(100)-oriented YPd5Al2 surface (I4/mmm), 6.1 Å film / HSE06 (remark: doubtful) / DOS within ~0.2 eV of E_F: 0.244 states/eV per atom